Computed values

crystal  symmetry  theory  result
Pb₃HgBr₆  P2₁/m, No. 11  r2SCAN+rVV10  volume 30.8 Å³ per atom
MgCo4Sn  F-43m  PBEsol  net magnetic moment 0.88 μB per atom
Tl3FeF6  Fm-3m  r2SCAN+U  density 7.01 g/cm³
Li₂Ti₃Br₈  P3m1, No. 156  r2SCAN  bulk modulus 28 GPa
CeB₃C₃  Pm-3n, No. 223  r2SCAN  density 5.93 g/cm³; energy above competing phases 303 meV/atom; cohesive energy 6.60 eV/atom
CsFe2F6  Fd-3m  PBE  largest atomic moment 3.66 μB; magnetisation 0.00 T; size of the spin polarisation at Fermi level 0.0 %; lead of parallel spins over the best other order -72 meV per magnetic atom
Cs₂PtP₂  Cmcm, No. 63  HSE06 with spin-orbit coupling  computed band gap 1.66 eV
HfMoO₄(TeO₃)  P-3, No. 147  HSE06  computed least direct gap 5.14 eV
MnNb₃N₃  Pm-3m, No. 221  r2SCAN  largest atomic moment 3.60 μB; magnetisation 0.58 T; size of the spin polarisation at Fermi level 12 %; lead of parallel spins over the best other order 77 meV per magnetic atom
Ce2CoIn8  P4/mmm  PBE  net magnetic moment 0.00 μB per atom
KCdSb  P6₃/mmc, No. 194  r2SCAN  volume 34.6 Å³ per atom
RbNdTe₂  R-3m, No. 166  PBE  formation energy -1.41 eV per atom
CuW3Te2I3  P-1  HSE06  computed least direct gap 1.36 eV
Mn₂AlSbO₆  R3, No. 146  r2SCAN  density 5.38 g/cm³; energy above competing phases 53 meV/atom; cohesive energy 5.14 eV/atom
PNH₃Cl₃  Pmn2₁, No. 31  r2SCAN+rVV10  formation energy -0.65 eV per atom
Ba₃In₂Sn₂  Immm, No. 71  r2SCAN, for its lowest face  surface energy 0.30 J/m²; work function 1.85 eV
LiNbN₂  P2₁/m, No. 11  r2SCANh  volume 10.4 Å³ per atom
Cs2Ni2PdS4  Fmmm  r2SCAN+rVV10  volume 24.2 Å³ per atom
TlY₂Cl₇  R3, No. 146  HSE06  computed band gap 5.39 eV
LiMn₂Cl₆  C2/c, No. 15  r2SCAN+U  volume 21.0 Å³ per atom
HfRuPt₂  P4/mmm, No. 123  r2SCAN  energy above competing phases 35 meV/atom
CdTi(BO₃)₂  R-3c, No. 167  r2SCAN  density 4.52 g/cm³; energy above competing phases 16 meV/atom; cohesive energy 6.09 eV/atom
Cs₅V₂Cl₉  F222, No. 22  r2SCAN+rVV10  net magnetic moment 0.00 μB per atom
BeTh₃O₇  C222₁, No. 20  r2SCAN  net magnetic moment 0.00 μB per atom